* decomposition of adsorbed AlH(CH3)2I to adsorbed AlH(CH3)I and adsorbed CH3 on Al/Sc-terminated Al3Sc(111): rev-vdW-DF2 (remark: this method puts whole depositions too far uphill) reaction energy (each species adsorbed separately) -0.08 eV
* hydroxylated monoclinic HfO2(001), with 7.6 bridging OH per nm², reaction O-H* + ZrCl4 → O-ZrCl3* + HCl (first ligand exchange), 1.06 nm² cell: r²SCAN+rVV10 length of the new Zr-O bond in the product 1.98 Å
* pristine Mo(110), tetrakis(dimethylamido)molybdenum adsorbed on a full inhibitor layer of aniline (bound by aniline → C6H6N* + ½ H2; 2.6 per nm²), 1.54 nm² slab cell, gas phase at 10 Pa: transition-state theory on r²SCAN+rVV10 (remark: not checked against measurements; with estimated vibrations) log10 of the equilibrium fractional coverage by the intact molecule, ignoring reactions (250 °C) -8.3
* InGaZnO4 in P2/m, N on O's site next to a vacancy of In, Ga and Zn ordered in rows, charge +4, C1 symmetry, local vibrational mode: the 5th highest of 5, mostly of atoms other than the defect's N: r²SCAN (remark: its lab check passed, but had no case like this; the structure may be metastable in r2SCAN; may lie within the host's longitudinal optical band) isotope shift of the harmonic wavenumber (¹⁵N in place of ¹⁴N at the defect's N) -1.9 cm-1
* the reaction cyclo[CH(SiCl2)CHCHCHCH]* → (Cp)* + SiCl2* on Si-terminated TaSi2(10-12): harmonic transition-state theory on r²SCAN+rVV10//rev-vdW-DF2 (remark: the same calculation in rev-vdW-DF2 missed its lab check on barriers; no saddle was found on the path) log10 of the forward rate constant in s⁻¹ (200 °C) 4.2, log10 of the forward rate constant in s⁻¹ (300 °C) 6.1, log10 of the forward rate constant in s⁻¹ (400 °C) 7.5, log10 of the backward rate constant in s⁻¹ (300 °C, per site at unit coverages) 8.0
* H2O2 adsorbed on Si0.5Ge0.5(100)-(2×1), with one Cl on each dimer atom, coverage 0.82 per nm², intact: ωB97M-V//r²SCAN+rVV10 (remark: not checked against measurements; one random arrangement of the alloy; at best metastable, as a reacted form is lower in r2SCAN+rVV10) adsorption energy (negative if bound) -0.47 eV
* tetragonal (P42/nmc) ZrO2 with N on 3.12% of the anion sites and compensating vacancies on 1.56% of the O sites, stress-free, Zr32O61N2 cell: HSE06 (remark: not checked against measurements) shortest edge of the pseudocubic cell 5.078 Å, middle edge of the pseudocubic cell 5.082 Å, longest edge of the pseudocubic cell 5.181 Å
* RP-type layered perovskite Ca2ZrO4, stress-free, space group Pbca, the ideal Ruddlesden-Popper cell's axes a ≤ b, single domain at 0 K and fixed strain: LDA lowest principal static permittivity 15.3, middle principal static permittivity 22.1, highest principal static permittivity 22.9
* cubic NaCl-structured GaN with anion-site O (6.25% of anion sites) compensated by cation-site vacancies (2.08% of cation sites), Ga47N45O3 supercell, zero stress: LDA (remark: not checked against measurements) lattice constant a 4.183 Å
* initially bare NiAl(110), after adsorbing 1.1 Br per nm², reaction Br(g) → Br(surface), 0.92 nm² cell: r²SCAN+rVV10 (remark: this method missed its lab check) mean reaction energy (from zero up to this coverage) -3.09 eV
* single Co atom on freestanding graphene with a H-terminated four-atom hole (one C and its three neighbours), one H on each of 6 rim atoms: HSE06+rVV10 on r²SCAN+rVV10 geometries (remark: not checked against measurements; leaving the opening costs more) barrier to pass through the sheet from where it lands 0.99 eV
* [Ga(C3H4N2)(H2O)5]^3+ + C3H4N2 <=> [Ga(C3H4N2)2(H2O)4]^3+ + H2O (aqueous), ligand, in any protonation state: pyrazole: ωB97M-V/SMD//B3LYP-D4 with 12 explicit outer waters (remark: this method missed its lab check; the method's mean absolute error on like measurements is 1.8 log units) log10 of the binding constant at 25 °C 2.9, standard Gibbs energy of reaction at 25 °C -16.7 kJ/mol
* wurtzite GaN doped with 33.3% Er on the cation sites, relaxed lattice parameters and positions (zero stress), one Ga32Er16N48 SQS, no configurational averaging: HSE06 (remark: not checked against measurements) static permittivity perpendicular to c (at fixed strain) 10.63, static permittivity along c (at fixed strain) 13.61
* SiH3SiH2* → SiH3* + SiH2* over the Si-terminated (011) facet of RhSi (MnP-type structure, b < a < c): r²SCAN+rVV10//rev-vdW-DF2 (remark: the same calculation in rev-vdW-DF2 missed its lab check; an adsorbate has partly split; the saddle has no imaginary mode on a rigid slab; the saddle is mainly another motion than the bond's breaking) activation barrier from the adsorbed reactant 0.53 eV
* SiI2CH2CHCH2* → SiICH2CHCH2* + I* on Ni/Si-terminated NiSi(111): rev-vdW-DF2 Si-I distance in the transition state (breaking bond) 3.15 Å, magnitude of the transition state's imaginary frequency (rigid slab) 81 cm-1, net Bader charge on the adsorbate in the transition state -1.22 e, zero-point correction to the forward barrier -0.02 eV
* gas-phase reaction ZnH(vinyl) → ZnH2 + C2H2: transition-state theory on ωB97M(2)//PBE0-D3(BJ) (remark: not checked against measurements) log10 of the high-pressure rate constant in s⁻¹ (200 °C) -12.3, log10 of the high-pressure rate constant in s⁻¹ (300 °C) -7.8, log10 of the high-pressure rate constant in s⁻¹ (400 °C) -4.6